First-principles data

aqueous [In(C6H5N3)2(H2O)4]³⁺ (octahedral, singlet, ligand bound by 2 ring N, protonated at ring N ×2; ligand, in any protonation state: benzotriazole) was studied in B3LYP-D4/C-PCM with no outer waters, where its highest normal-mode frequency (harmonic) equals 3799 1/cm.